Relaxed structures from a DFT study of an O vacancy holding one H in amorphous In-W oxide (In:W = 5:1)

They can include metastable forms and reference structures, such as a clean host or a free molecule. Learned potentials proposed many of the starting structures, and made any amorphous part.

A periodic cell (In50O105W10), relaxed in r2SCAN:
165
Lattice="13.1623 0 0 0 13.1623 0 0 0 13.1623" pbc="T T T"
O 1.709 7.205 0.087
O 8.509 9.261 0.064
O 11.119 9.177 0.293
O 11.232 6.073 0.41
In 9.501 7.439 0.386
O 11.245 11.734 0.507
O 3.05 11.965 0.732
O 8.54 11.954 0.782
In 4.574 2.486 0.936
O 3.447 4.398 1.14
O 7.649 6.172 1.09
O 6.135 0.858 1.314
W 12.401 10.02 1.273
O 2.146 1.881 1.351
W 5.537 6.891 1.37
In 7.289 10.25 1.424
O 10.894 1.087 1.507
In 1.33 3.902 1.522
In 4.901 12.393 1.702
O 6.333 8.41 1.77
O 3.885 7.273 1.882
O 13.081 8.573 2.027
O 12.553 3.487 2.136
O 7.258 3.349 2.152
In 1.832 7.621 2.204
O 9.765 4.423 2.327
O 0.121 11.471 2.253
W 8.065 4.909 2.372
In 11.627 5.511 2.372
In 9.859 12.213 2.361
O 0.781 5.875 2.507
O 10.02 7.214 2.487
O 5.708 5.495 2.585
In 2.108 11.382 2.63
O 11.249 10.296 2.916
O 6.072 11.208 2.871
O 4.61 2.388 3.042
O 8.646 10.444 3.14
O 2.415 9.368 3.157
In 6.773 1.579 3.271
In 12.071 1.817 3.266
O 3.514 12.825 3.268
In 2.499 1.603 3.433
In 4.088 4.433 3.431
O 8.451 0.287 3.536
O 2.114 3.696 3.574
In 9.901 8.848 3.643
O 11.145 12.973 3.814
O 7.903 5.578 4.003
O 0.614 0.993 4.103
O 12.048 5.369 4.4
O 3.11 6.218 4.419
In 12.442 11.415 4.414
In 7.407 11.594 4.464
In 0.992 5.257 4.623
O 10.889 2.43 4.848
O 1.393 11.478 4.789
O 7.044 2.802 4.912
O 6.231 0.147 5.13
In 2.447 9.597 5.207
In 9.798 0.692 5.276
In 4.28 12.778 5.292
O 2.984 1.187 5.502
In 10.721 4.389 5.517
O 12.264 9.491 5.501
O 4.104 10.806 5.549
O 4.481 4.383 5.588
O 0.742 7.256 5.561
O 9.442 8.705 5.638
In 7.022 4.705 5.733
O 7.003 9.805 5.8
O 4.086 8.281 5.856
O 8.883 12.03 5.912
W 4.13 6.466 5.973
In 1.091 0.169 6.075
O 5.914 6.424 6.168
O 12.261 12.613 6.243
O 1.423 4.113 6.304
O 8.987 4.756 6.398
In 6.872 1.707 6.65
In 3.211 2.939 6.725
W 12.906 8.266 6.668
O 11.516 7.147 6.894
O 1.485 9.236 7.015
W 8.446 9.323 7.001
In 5.273 9.931 7.021
O 8.928 1.533 7.055
O 4.917 1.508 7.436
O 11.45 4.203 7.517
O 3.261 6.262 7.49
O 1.432 1.68 7.596
O 6.93 3.663 7.648
In 0.146 3.334 7.755
O 4.469 12.049 7.756
O 9.59 10.298 7.948
In 8.605 12.364 7.935
O 8.033 7.925 7.982
O 1.357 12.134 8.001
O 7.078 10.61 8.141
In 12.143 11.846 8.148
In 9.076 3.656 8.169
O 12.284 9.79 8.202
O 6.912 0.29 8.53
O 3.659 3.736 8.593
In 2.273 10.353 8.572
O 0.012 7.586 8.652
O 4.148 9.432 8.707
O 10.4 12.846 8.694
W 5.07 0.171 8.799
In 11.551 5.961 8.766
In 5.635 4.345 9.127
O 9.482 5.547 9.185
O 0.732 4.674 9.285
In 2.603 5.442 9.336
O 5.784 6.399 9.378
In 1.321 0.643 9.477
O 3.54 0.819 9.543
O 12.623 2.197 9.45
O 10.706 7.944 9.724
In 10.865 1.206 9.94
In 7.833 6.871 9.947
W 12.185 8.851 9.87
O 9.659 2.868 10.007
O 12.707 12.768 10.012
O 5.767 2.522 10.24
O 1.031 9.884 10.181
In 6.893 10.562 10.225
In 4.724 8.011 10.281
O 5.381 12.133 10.343
O 7.384 4.496 10.462
O 6.686 8.609 10.621
O 2.86 7.062 10.659
In 3.749 2.521 10.822
O 11.855 5.141 10.869
O 11.545 10.294 10.878
In 0.135 3.484 11.007
O 3.647 4.548 11.022
O 1.674 2.002 11.15
In 9.825 4.772 11.211
O 8.31 11.625 11.189
O 2.183 12.325 11.222
O 13.01 7.913 11.281
In 0.227 11.457 11.458
O 7.629 1.371 11.62
O 3.768 9.459 11.636
W 7.197 3.124 11.695
O 9.006 6.641 11.684
In 1.856 8.669 11.739
O 10.39 0.226 11.815
In 3.998 11.471 11.924
O 12.011 2.293 12.386
In 9.784 10.755 12.421
O 4.098 1.241 12.493
In 12.896 6.25 12.476
O 8.663 3.695 12.6
O 1.034 4.61 12.626
In 3.138 5.692 12.618
In 7.232 12.901 12.676
O 5.914 3.521 12.844
O 5.151 6.617 12.791
In 2.115 0.627 12.854
O 0.102 13.128 12.935
W 11.583 0.698 13.062
O 0.572 10.145 13.083
O 5.797 11.427 13.111

A periodic cell (HIn50O104W10, charge +1), relaxed in r2SCAN:
165
Lattice="13.1623 0 0 0 13.1623 0 0 0 13.1623" pbc="T T T"
O 1.742 7.206 0.033
O 8.549 9.36 0.006
O 11.165 9.169 0.192
O 5.748 11.302 0.15
O 11.209 5.97 0.254
In 9.508 7.525 0.36
O 11.191 11.755 0.432
O 8.449 12.037 0.513
O 3.064 12.012 0.815
In 4.597 2.528 0.857
O 3.453 4.387 1.043
O 7.681 6.199 1.13
W 12.411 10.072 1.155
O 5.982 0.82 1.296
O 2.139 1.893 1.32
W 5.539 6.913 1.281
O 10.862 1.068 1.422
In 7.324 10.301 1.41
In 1.303 3.898 1.481
O 6.366 8.429 1.619
O 3.907 7.322 1.83
O 13.157 8.659 1.928
In 4.892 12.291 1.904
O 7.248 3.308 2.078
O 12.525 3.485 2.141
O 0.092 11.57 2.149
In 1.858 7.674 2.164
In 9.767 12.374 2.201
In 11.578 5.491 2.3
W 8.008 4.89 2.385
O 0.755 5.916 2.442
O 10.114 7.241 2.387
O 9.719 4.431 2.467
O 5.691 5.476 2.454
In 2.051 11.43 2.632
O 11.296 10.304 2.806
O 4.625 2.438 2.988
O 6.112 11.086 2.992
O 8.743 10.513 3.135
In 6.752 1.639 3.218
O 2.449 9.428 3.181
O 8.189 0.164 3.299
In 11.967 1.815 3.272
In 4.059 4.492 3.349
In 2.517 1.617 3.385
O 3.506 12.801 3.419
O 2.103 3.733 3.544
In 10.015 8.873 3.562
O 10.962 12.996 3.864
O 0.594 1.005 4.016
O 7.708 5.388 4.044
In 12.388 11.482 4.267
O 11.939 5.365 4.355
O 3.139 6.274 4.365
In 0.889 5.327 4.545
In 7.531 11.67 4.459
O 1.303 11.52 4.745
H 6.04 13.062 4.775
O 11.013 2.408 5.035
O 7.007 2.435 5.114
In 2.485 9.741 5.228
O 9.165 8.267 5.354
O 12.143 9.573 5.411
O 3.01 1.316 5.479
O 4.533 4.392 5.483
In 10.586 4.417 5.505
O 0.643 7.321 5.476
In 4.406 12.953 5.463
In 6.832 4.451 5.787
O 4.146 8.419 5.771
O 6.972 9.899 5.81
In 10.322 0.626 5.938
W 4.169 6.609 5.885
In 1.105 0.222 5.963
O 5.928 6.417 6.081
O 3.879 11.083 6.113
O 8.424 12.74 6.198
O 12.202 12.711 6.192
O 1.302 4.26 6.263
O 8.831 4.762 6.392
In 3.058 3.136 6.536
W 12.854 8.371 6.583
W 8.363 9.042 6.747
In 7.377 1.449 6.932
O 11.421 7.318 6.862
O 1.409 9.333 6.96
O 5.275 0.807 7.223
In 5.298 10.041 7.239
O 9.585 10.206 7.276
O 3.288 6.301 7.383
O 1.28 1.758 7.458
O 9.409 1.907 7.534
O 11.385 4.405 7.502
In 0.011 3.4 7.699
O 6.918 3.482 7.736
O 1.384 12.173 7.832
O 8.029 7.795 7.946
O 12.221 9.826 8.14
In 12.329 11.864 8.107
In 9.03 3.875 8.299
O 7.096 10.35 8.309
O 3.721 3.681 8.407
In 8.667 11.851 8.375
O 10.477 12.812 8.398
In 2.427 10.449 8.484
O 13.16 7.622 8.577
O 4.06 9.122 8.616
O 4.532 11.77 8.629
O 7.154 0.124 8.744
In 11.492 6.126 8.715
W 5.272 0.232 9.033
In 5.608 4.212 9.193
In 2.681 5.393 9.205
In 1.36 0.696 9.312
O 3.483 0.806 9.325
O 0.879 4.525 9.253
O 9.476 5.648 9.308
O 12.408 2.273 9.37
O 5.82 6.291 9.378
In 10.572 1.338 9.614
O 10.721 8.034 9.755
W 12.239 8.902 9.825
O 5.614 1.95 9.921
O 12.838 12.797 9.907
In 7.808 6.893 9.968
O 1.116 9.911 10.063
In 4.715 7.902 10.242
O 9.518 3.015 10.288
O 7.305 4.289 10.449
In 6.839 10.477 10.425
O 8.712 11.275 10.538
O 2.859 6.931 10.648
In 3.674 2.406 10.719
O 6.63 8.519 10.737
O 11.977 5.246 10.764
O 11.661 10.367 10.804
In 0.106 3.463 10.932
O 3.861 4.442 10.877
O 5.717 12.294 10.851
O 1.618 1.96 11.071
O 13.058 7.951 11.233
O 2.296 12.305 11.277
In 10.036 4.952 11.395
In 0.328 11.502 11.357
O 10.512 0.293 11.596
O 7.853 1.292 11.646
O 3.807 9.413 11.586
O 8.929 6.663 11.732
In 1.887 8.665 11.652
W 7.624 3.078 11.764
In 4.015 11.397 12.046
In 9.795 10.842 12.272
O 4.085 1.282 12.442
O 12.009 2.416 12.417
In 3.149 5.616 12.478
In 12.981 6.289 12.46
O 1.081 4.591 12.56
O 6.145 3.256 12.72
O 5.145 6.572 12.72
In 6.857 13.033 12.706
O 0.076 0.02 12.828
In 2.123 0.615 12.846
O 8.873 3.791 12.813
W 11.583 0.775 12.935
O 0.606 10.206 13

A periodic cell (HIn50O104W10, charge +1), relaxed in HSE06:
165
Lattice="13.1623 0 0 0 13.1623 0 0 0 13.1623" pbc="T T T"
O 1.749 7.175 0.027
O 8.531 9.356 0.037
O 11.137 9.198 0.199
O 5.727 11.32 0.177
O 11.229 6.009 0.272
In 9.493 7.52 0.341
O 11.162 11.766 0.452
O 8.424 12.04 0.52
O 3.06 12.014 0.829
In 4.615 2.551 0.862
O 3.441 4.373 1.036
O 7.627 6.211 1.127
W 12.399 10.053 1.165
O 5.974 0.825 1.306
O 2.079 1.878 1.335
W 5.516 6.927 1.31
O 10.882 1.067 1.428
In 7.295 10.311 1.415
In 1.297 3.893 1.482
O 6.331 8.444 1.637
O 3.893 7.335 1.862
O 13.154 8.627 1.868
In 4.877 12.312 1.917
O 7.225 3.337 2.085
O 12.526 3.487 2.149
In 1.846 7.661 2.159
O 0.079 11.532 2.161
In 9.748 12.409 2.195
In 11.562 5.474 2.289
O 9.682 4.457 2.404
W 7.982 4.914 2.377
O 10.05 7.236 2.365
O 5.664 5.494 2.48
O 0.763 5.909 2.463
In 2.038 11.431 2.63
O 11.319 10.23 2.833
O 4.613 2.443 2.979
O 6.111 11.122 2.999
O 8.739 10.551 3.108
In 6.754 1.661 3.211
O 2.408 9.43 3.183
O 8.184 0.189 3.299
In 11.983 1.808 3.26
In 2.504 1.62 3.386
In 4.049 4.487 3.364
O 3.484 12.81 3.421
O 2.103 3.73 3.538
In 9.935 8.87 3.509
O 10.97 12.96 3.858
O 0.592 1.021 4.035
O 7.716 5.406 4.033
O 11.922 5.328 4.332
In 12.38 11.445 4.275
O 3.133 6.261 4.395
In 7.535 11.693 4.448
In 0.866 5.294 4.548
O 1.293 11.527 4.745
H 6.029 13.112 4.763
O 10.991 2.387 4.991
O 7.008 2.46 5.097
In 2.513 9.766 5.215
O 9.154 8.363 5.351
O 3.001 1.323 5.495
O 4.53 4.388 5.482
In 10.613 4.379 5.516
O 0.572 7.25 5.508
O 12.194 9.578 5.451
In 4.404 12.98 5.455
In 6.851 4.467 5.775
O 4.14 8.404 5.776
O 6.981 9.95 5.827
In 10.332 0.617 5.905
W 4.164 6.606 5.893
In 1.091 0.214 5.965
O 5.917 6.402 6.072
O 3.914 11.099 6.078
O 12.192 12.703 6.207
O 8.436 12.761 6.18
O 1.287 4.2 6.251
O 8.854 4.737 6.371
In 3.072 3.15 6.526
W 12.84 8.342 6.595
W 8.369 9.097 6.768
In 7.414 1.47 6.893
O 11.377 7.354 6.886
O 1.439 9.26 6.911
O 5.321 0.848 7.222
In 5.311 10.095 7.245
O 9.601 10.236 7.303
O 3.298 6.292 7.391
O 1.246 1.701 7.492
O 9.428 1.915 7.497
O 11.431 4.416 7.488
In 0.033 3.38 7.741
O 6.929 3.498 7.717
O 1.415 12.116 7.827
O 8.042 7.828 7.932
In 12.325 11.869 8.118
O 12.284 9.83 8.164
In 9.02 3.874 8.278
O 7.136 10.359 8.301
O 3.737 3.684 8.393
In 8.691 11.87 8.406
O 10.489 12.82 8.448
In 2.341 10.338 8.459
O 13.154 7.608 8.567
O 4.064 9.178 8.614
O 4.714 11.799 8.595
In 11.473 6.13 8.699
O 7.21 0.169 8.757
W 5.338 0.267 9.009
In 5.616 4.212 9.174
In 2.695 5.377 9.214
In 1.443 0.622 9.313
O 3.547 0.784 9.328
O 0.907 4.501 9.276
O 9.461 5.648 9.284
O 12.361 2.309 9.399
O 5.815 6.294 9.384
In 10.558 1.36 9.617
O 10.749 8.03 9.757
W 12.257 8.893 9.837
O 5.643 1.982 9.943
O 12.901 12.774 9.895
In 7.792 6.906 9.953
O 1.125 9.873 10.092
In 4.707 7.92 10.218
O 9.466 3.01 10.253
In 6.842 10.5 10.407
O 7.283 4.297 10.45
O 2.882 6.927 10.637
O 8.722 11.254 10.559
In 3.696 2.391 10.726
O 6.614 8.545 10.69
O 11.956 5.221 10.76
O 11.689 10.346 10.798
In 0.12 3.437 10.938
O 3.839 4.426 10.877
O 5.735 12.294 10.878
O 1.641 1.934 11.04
O 13.074 7.924 11.226
In 10.007 4.953 11.343
O 2.312 12.299 11.3
In 0.348 11.488 11.362
O 10.537 0.322 11.599
O 3.794 9.413 11.587
O 7.845 1.294 11.674
W 7.611 3.075 11.743
O 8.928 6.669 11.709
In 1.897 8.633 11.671
In 4.019 11.384 12.062
In 9.764 10.84 12.314
O 12.056 2.387 12.449
In 12.972 6.261 12.437
O 4.064 1.314 12.472
In 3.147 5.598 12.475
O 1.07 4.578 12.559
O 6.157 3.256 12.72
In 6.843 13.039 12.72
O 8.867 3.796 12.763
O 5.115 6.577 12.765
O 0.078 13.156 12.828
In 2.12 0.621 12.852
W 11.599 0.762 12.944
O 0.577 10.206 13.004

A periodic cell (In50O105W10), relaxed in HSE06:
165
Lattice="13.1623 0 0 0 13.1623 0 0 0 13.1623" pbc="T T T"
O 1.744 7.165 0.066
O 8.47 9.257 0.145
O 11.091 9.236 0.267
O 11.267 6.123 0.433
In 9.528 7.47 0.42
O 11.232 11.757 0.485
O 3.053 11.962 0.725
In 4.589 2.514 0.928
O 8.528 11.961 0.866
O 7.604 6.185 1.116
O 3.401 4.352 1.158
W 12.429 10.054 1.212
O 6.109 0.855 1.341
O 2.006 1.807 1.37
W 5.511 6.871 1.433
In 1.279 3.845 1.53
In 7.253 10.24 1.482
O 10.981 1.021 1.557
In 4.872 12.396 1.72
O 6.266 8.409 1.811
O 3.86 7.215 1.943
O 13.077 8.606 1.96
O 7.285 3.331 2.168
O 12.527 3.474 2.219
O 9.747 4.463 2.217
In 1.797 7.582 2.175
O 0.115 11.487 2.158
W 8.057 4.904 2.349
In 11.619 5.502 2.382
In 9.881 12.186 2.403
O 0.744 5.855 2.506
O 10.041 7.254 2.494
O 5.693 5.468 2.644
In 2.084 11.368 2.61
O 11.256 10.318 2.903
O 6.046 11.218 2.89
O 4.565 2.376 3.013
O 2.381 9.344 3.082
O 8.627 10.455 3.167
In 6.728 1.588 3.279
In 12.075 1.789 3.327
O 3.478 12.804 3.275
In 2.451 1.561 3.444
In 4.039 4.398 3.431
O 8.416 0.292 3.539
O 2.075 3.653 3.57
In 9.911 8.878 3.644
O 11.116 12.932 3.895
O 7.981 5.586 3.976
O 0.588 0.959 4.182
O 12.014 5.318 4.408
O 3.038 6.174 4.411
In 12.411 11.363 4.459
In 7.373 11.597 4.48
In 0.954 5.192 4.623
O 1.34 11.411 4.717
O 10.836 2.387 4.876
O 6.9 2.913 4.868
O 6.187 0.197 5.066
In 2.417 9.543 5.121
In 9.696 0.671 5.22
In 4.263 12.747 5.314
O 2.97 1.16 5.51
O 0.682 7.169 5.55
O 12.256 9.421 5.493
O 4.024 10.774 5.489
In 10.764 4.33 5.584
O 4.338 4.368 5.604
O 9.388 8.848 5.614
In 7.089 4.789 5.698
O 4.067 8.205 5.753
W 4.075 6.384 5.949
O 6.995 9.919 5.917
O 8.864 11.945 5.941
In 1.113 0.067 6.128
O 5.863 6.377 6.132
O 1.35 4.056 6.322
O 12.335 12.444 6.34
O 9.007 4.707 6.411
In 6.712 1.842 6.578
W 12.897 8.204 6.654
In 3.134 2.902 6.76
O 8.712 1.435 6.939
O 11.485 7.142 6.909
O 1.523 9.13 6.923
In 5.205 9.802 6.869
W 8.594 9.564 7.054
O 4.887 1.476 7.445
O 3.24 6.264 7.483
O 1.388 1.648 7.623
O 6.879 3.751 7.632
O 11.463 4.203 7.565
O 4.881 12.002 7.567
In 0.123 3.285 7.826
O 9.967 10.364 7.841
O 1.889 12.17 7.881
In 8.493 12.636 7.886
O 8.189 8.188 8.054
In 11.755 11.672 8.145
O 12.487 9.723 8.188
O 7.44 10.831 8.239
In 8.939 3.833 8.267
In 2.253 10.261 8.469
O 3.675 3.756 8.593
O 0.063 7.482 8.617
O 4.183 9.414 8.603
W 5.132 0.089 8.77
O 6.888 0.487 8.814
In 11.574 5.955 8.78
O 10.261 12.946 8.762
In 5.625 4.447 9.149
O 9.479 5.657 9.199
O 0.749 4.611 9.333
In 2.574 5.448 9.335
O 5.85 6.481 9.347
In 1.433 0.494 9.41
O 12.549 2.191 9.523
O 3.644 0.769 9.553
O 10.808 7.931 9.716
O 12.822 12.59 9.75
In 10.778 1.308 9.94
W 12.3 8.798 9.851
O 9.563 2.938 9.988
In 7.869 6.986 9.959
In 4.747 8.07 10.205
O 1.139 9.806 10.153
In 6.988 10.631 10.242
O 5.768 2.723 10.339
O 5.332 12.004 10.273
O 7.41 4.585 10.474
O 2.927 7.072 10.599
O 6.698 8.69 10.578
In 3.729 2.52 10.766
O 11.65 10.252 10.779
O 11.836 5.109 10.874
In 0.157 3.427 11.037
O 3.569 4.538 11.029
O 1.684 1.927 11.064
In 9.798 4.861 11.227
O 2.224 12.299 11.223
O 13.096 7.851 11.256
In 0.274 11.426 11.34
O 8.318 11.673 11.322
O 3.812 9.431 11.636
O 7.546 1.453 11.741
W 7.164 3.211 11.727
O 9.032 6.738 11.7
In 1.925 8.615 11.723
O 10.435 0.342 11.812
In 4.014 11.43 11.928
O 4.06 1.329 12.502
O 12.115 2.294 12.523
In 12.895 6.208 12.457
In 9.725 10.754 12.535
O 8.661 3.775 12.585
O 1.009 4.571 12.649
In 3.148 5.647 12.648
In 2.113 0.616 12.831
In 7.248 12.955 12.785
O 0.1 13.075 12.799
O 5.939 3.622 12.92
O 5.125 6.581 12.873
O 0.549 10.135 13.01
W 11.631 0.687 13.082
O 5.789 11.481 13.126

A periodic cell (HIn50O104W10, charge -1), relaxed in r2SCAN:
165
Lattice="13.1623 0 0 0 13.1623 0 0 0 13.1623" pbc="T T T"
O 1.767 7.255 0.034
O 11.153 9.221 0.234
O 5.777 11.251 0.151
O 11.218 5.996 0.279
O 8.501 9.253 0.259
O 11.224 11.779 0.424
In 9.514 7.481 0.525
O 3.055 11.995 0.718
O 8.48 11.932 0.84
In 4.841 2.556 0.853
O 3.443 4.308 1.004
W 12.442 10.166 1.149
O 6.093 0.793 1.245
O 7.618 6.176 1.226
O 10.893 1.085 1.441
O 1.733 1.801 1.371
In 1.28 3.884 1.431
W 5.526 6.845 1.363
In 7.287 10.233 1.608
O 6.238 8.395 1.78
In 4.897 12.352 1.799
O 3.863 7.127 1.927
O 13.125 8.777 2.026
O 12.494 3.589 2.14
O 0.09 11.65 2.096
In 1.829 7.694 2.162
O 7.193 3.147 2.252
In 9.871 12.306 2.31
O 9.672 4.487 2.375
W 7.933 4.771 2.412
In 11.573 5.545 2.352
O 0.728 5.954 2.436
O 5.691 5.351 2.496
O 10.276 7.331 2.489
In 2.052 11.409 2.556
O 11.225 10.493 2.825
O 4.506 2.416 2.926
O 6.06 11.174 3.024
O 2.497 9.426 3.119
In 12.04 1.909 3.261
In 3.994 4.442 3.35
O 3.436 12.816 3.263
In 2.435 1.586 3.359
O 8.686 10.404 3.416
O 8.305 0.217 3.471
In 6.51 1.465 3.466
O 2.028 3.716 3.499
In 10.205 8.917 3.782
O 10.997 13.157 3.864
O 0.55 1.05 4.126
O 7.759 5.306 4.079
O 11.942 5.438 4.402
O 3.073 6.155 4.403
In 12.363 11.574 4.352
In 0.884 5.28 4.548
In 7.458 11.67 4.544
O 1.295 11.495 4.651
O 10.788 2.692 4.79
In 9.495 1.147 5.023
O 7.491 2.431 5.191
In 2.522 9.817 5.183
In 4.66 13.041 5.185
O 9.235 7.854 5.331
O 12.005 9.44 5.307
O 3.023 1.243 5.454
O 4.562 4.269 5.468
O 0.635 7.28 5.507
In 10.525 4.661 5.588
O 4.016 8.351 5.686
In 6.853 4.452 5.818
W 4.117 6.578 5.888
In 1.195 0.142 6.014
O 6.769 9.01 6.031
O 3.905 11.181 5.982
H 6.441 11.452 6.009
O 5.873 6.375 6.061
O 12.337 12.617 6.198
O 8.376 13.009 6.184
O 1.301 4.181 6.253
O 8.793 4.901 6.55
In 3.065 3.032 6.563
W 12.837 8.349 6.566
W 8.406 8.713 6.663
O 9.326 10.261 6.709
O 11.444 7.262 6.913
O 1.336 9.39 6.882
In 7.342 1.57 7.169
In 5.373 10.198 7.16
O 5.28 0.905 7.255
O 3.273 6.301 7.415
O 1.314 1.731 7.517
O 11.412 4.427 7.504
In 13.147 3.328 7.689
O 9.317 2.002 7.85
O 6.84 3.579 7.767
O 1.433 12.149 7.881
In 8.619 11.889 7.953
O 12.129 9.829 8.113
In 12.22 11.909 8.096
O 8.38 7.778 8.159
O 7.185 10.401 8.342
O 3.684 3.695 8.423
In 2.443 10.43 8.438
In 8.98 3.965 8.453
O 4.109 9.163 8.489
O 0.047 7.656 8.557
O 4.533 11.804 8.566
O 10.338 12.575 8.748
O 7.14 0.062 8.802
In 11.609 6.074 8.8
W 5.255 0.255 9.027
O 0.771 4.589 9.214
In 2.616 5.381 9.207
In 1.4 0.627 9.349
In 5.56 4.259 9.266
O 3.489 0.825 9.368
O 12.288 2.307 9.38
O 5.873 6.331 9.399
O 9.575 5.654 9.453
In 10.447 1.329 9.609
O 10.776 7.994 9.803
W 12.25 8.926 9.805
O 5.614 1.99 9.925
O 12.813 12.815 9.874
O 1.113 9.92 10.027
In 7.85 6.922 10.074
In 4.736 7.961 10.135
O 7.347 4.305 10.411
In 6.82 10.564 10.375
O 9.523 3.05 10.518
O 2.897 6.944 10.621
O 6.637 8.586 10.71
In 3.677 2.418 10.759
O 12.007 5.262 10.845
O 11.664 10.353 10.809
O 5.622 12.332 10.842
In 0.07 3.455 10.917
O 3.858 4.467 10.869
O 1.603 1.997 11.041
O 13.097 7.952 11.214
O 2.266 12.351 11.241
In 0.309 11.513 11.318
O 8.349 11.549 11.255
In 10.08 4.995 11.534
O 3.8 9.463 11.47
In 1.912 8.662 11.596
O 10.457 0.398 11.657
O 7.809 1.343 11.761
W 7.702 3.124 11.778
O 8.931 6.696 11.851
In 4.021 11.434 12.009
O 3.999 1.387 12.535
O 12.062 2.457 12.477
O 1.102 4.631 12.534
In 3.168 5.619 12.495
In 13.003 6.326 12.49
In 9.73 10.73 12.524
In 7.094 12.814 12.648
O 0.053 0.002 12.744
O 6.174 3.414 12.669
O 5.144 6.589 12.789
In 2.077 0.644 12.865
W 11.588 0.81 12.947
O 8.844 3.857 12.938
O 0.601 10.207 12.985

A periodic cell (HIn50O104W10, charge -1), relaxed in HSE06:
165
Lattice="13.1623 0 0 0 13.1623 0 0 0 13.1623" pbc="T T T"
O 1.763 7.228 0.024
O 11.131 9.248 0.228
O 5.77 11.266 0.166
O 11.23 6.008 0.283
O 8.489 9.237 0.311
O 11.203 11.787 0.433
In 9.512 7.473 0.529
O 3.058 11.985 0.72
In 4.828 2.564 0.855
O 8.46 11.927 0.869
O 3.424 4.302 0.997
W 12.437 10.163 1.137
O 7.582 6.186 1.243
O 6.072 0.801 1.262
O 10.919 1.073 1.439
O 1.722 1.789 1.367
In 1.269 3.869 1.428
W 5.497 6.846 1.385
In 7.254 10.227 1.618
O 6.199 8.396 1.786
In 4.885 12.364 1.799
O 3.844 7.128 1.95
O 13.113 8.77 1.982
O 12.492 3.582 2.146
In 1.809 7.681 2.148
O 0.089 11.623 2.087
O 7.191 3.167 2.278
In 9.876 12.296 2.312
O 9.639 4.526 2.377
W 7.907 4.792 2.427
In 11.568 5.535 2.352
O 5.663 5.354 2.508
O 0.718 5.953 2.452
O 10.275 7.337 2.482
In 2.047 11.403 2.545
O 11.226 10.481 2.828
O 4.492 2.425 2.919
O 6.042 11.183 3.018
O 2.46 9.421 3.104
O 3.415 12.821 3.249
In 12.047 1.897 3.255
In 2.421 1.586 3.354
In 3.978 4.435 3.361
O 8.673 10.416 3.407
O 8.291 0.219 3.459
In 6.495 1.479 3.464
O 2.019 3.709 3.485
In 10.17 8.922 3.759
O 10.997 13.133 3.862
O 0.549 1.056 4.131
O 7.734 5.334 4.081
O 11.933 5.388 4.393
O 3.05 6.127 4.423
In 12.364 11.549 4.359
In 7.442 11.684 4.515
In 0.87 5.255 4.551
O 1.297 11.492 4.636
O 10.78 2.664 4.771
In 9.481 1.141 4.97
O 7.474 2.454 5.178
In 2.548 9.827 5.156
In 4.649 13.051 5.155
O 9.206 7.922 5.342
O 12.011 9.433 5.306
O 3.019 1.244 5.457
O 4.55 4.275 5.468
O 0.574 7.235 5.525
In 10.552 4.606 5.608
O 3.989 8.315 5.666
In 6.863 4.474 5.82
W 4.101 6.557 5.891
O 3.955 11.171 5.931
In 1.197 0.133 6.011
H 6.498 11.474 6.004
O 5.853 6.367 6.066
O 6.759 9.03 6.072
O 1.302 4.145 6.246
O 12.366 12.578 6.203
O 8.382 13.066 6.182
O 8.816 4.867 6.544
In 3.072 3.034 6.561
W 12.816 8.337 6.558
W 8.401 8.766 6.686
O 9.328 10.301 6.709
O 1.347 9.351 6.825
O 11.408 7.3 6.929
In 7.359 1.61 7.15
In 5.381 10.235 7.173
O 5.311 0.953 7.269
O 3.272 6.298 7.42
O 1.304 1.703 7.526
O 11.479 4.455 7.492
In 0.017 3.325 7.726
O 6.83 3.611 7.763
O 9.295 2.049 7.893
In 8.634 11.941 7.925
O 1.505 12.12 7.856
O 12.179 9.83 8.11
In 12.201 11.907 8.099
O 8.395 7.824 8.17
O 7.224 10.441 8.325
O 3.706 3.705 8.407
In 2.381 10.346 8.399
In 8.92 3.989 8.477
O 0.046 7.644 8.536
O 4.11 9.2 8.491
O 4.662 11.833 8.536
O 10.344 12.617 8.739
O 7.176 0.103 8.817
In 11.568 6.087 8.789
W 5.302 0.287 9.012
In 2.637 5.368 9.211
In 1.465 0.578 9.328
In 5.559 4.262 9.281
O 0.822 4.544 9.251
O 3.533 0.809 9.373
O 12.261 2.326 9.391
O 9.548 5.666 9.449
O 5.883 6.336 9.444
In 10.431 1.368 9.613
O 10.807 7.996 9.798
W 12.285 8.91 9.796
O 12.878 12.784 9.837
O 5.624 2.007 9.948
O 1.137 9.877 10.03
In 7.846 6.965 10.08
In 4.739 7.982 10.126
In 6.84 10.61 10.343
O 7.333 4.279 10.421
O 9.505 3.065 10.547
O 2.925 6.933 10.613
O 6.632 8.636 10.666
In 3.683 2.397 10.767
O 11.992 5.242 10.827
O 11.722 10.34 10.767
In 0.078 3.426 10.921
O 3.845 4.444 10.871
O 5.633 12.331 10.855
O 1.615 1.964 11.018
O 13.119 7.926 11.198
In 0.343 11.498 11.298
O 8.345 11.539 11.301
O 2.289 12.333 11.255
In 10.067 5.006 11.519
O 3.795 9.45 11.486
In 1.928 8.624 11.597
O 10.485 0.419 11.65
O 7.816 1.355 11.828
W 7.7 3.127 11.8
O 8.938 6.712 11.845
In 4.035 11.417 12.013
O 12.109 2.418 12.497
O 1.087 4.617 12.536
In 3.161 5.595 12.492
In 12.994 6.301 12.462
O 3.977 1.404 12.554
In 9.686 10.725 12.588
O 6.182 3.413 12.692
In 7.089 12.812 12.664
O 0.057 13.13 12.729
O 5.116 6.583 12.824
In 2.073 0.634 12.861
W 11.605 0.787 12.949
O 8.832 3.89 12.933
O 0.574 10.205 12.973
